Simulation summary

B4 Hf1 Ti1 [#71] by r²SCAN+D3(BJ)-ATM+SOC → DOS near EF (about ±0.2 eV) 0.122 states/eV per atom
ferroelectric LiTaO3 [R3c] by optB88-vdW → calculated VBM–CBM gap 3.98 eV; vs experiment: band gap = 4.7 eV
C1 Ta2 [#162] by PBEsol → lowest optical phonon frequency at Γ (imaginary shown as negative) 115.2 cm-1
Ag1 S4 V1 Zn1 [#82] by BLYP (remark: doubtful: it includes the strain energy of another functional's geometry) → formation energy per atom -0.60 eV atom⁻¹
Ba4 Cu1 Zn1 [#123] by PET-OMat-S (machine-learned potential) → lowest optical phonon frequency at Γ (imaginary shown as negative) 21.54 cm-1
Al1 Ga3 In2 P4 Sb2 [#8] by PET-OMat-S (machine-learned potential) → polycrystalline longitudinal sound velocity 4.590 km s⁻¹, isotropic aggregate VS 2.582 km s⁻¹, Debye temperature from elastic wave velocities 289.8 K
W2O2ClF5 [C2/m] by HSE06 (remark: doubtful: it includes the strain energy of another functional's geometry) → mixing enthalpy with respect to Cmcm WOF3 and Cmcm WOCl3 48.78 meV per atom
B6 In1 Ti2 [#166] by SCAN (remark: doubtful: it includes the strain energy of another functional's geometry) → formation energy per atom -0.39 eV atom⁻¹
Al3 B1 N4 [#215], (110) biaxial strain, ε∥ = +1%, ε⊥ = 0 by LDA → mean clamped-ion dielectric constant 4.828, direction-averaged n(0) 2.197
CdHg3Se2Te2 [Cmm2] by revM06 → calculated VBM–CBM gap 1.51 eV
Cu5 Ge1 [#155], biaxial ε∥ = +0.8%, (0001) plane by r2SCAN → lowest optical phonon frequency at Γ (imaginary shown as negative) 107.6 cm-1
Rb2 S2 Te1 [#36], (001) biaxial strain, ε∥ = +3%, ε⊥ = 0 by r2SCAN → avg. NN distance rNN 2.848 Å, shortest Rb–X distance (X in the first shell) 3.472 Å, longest center-to-vertex distance in the Rb coordination polyhedron 4.120 Å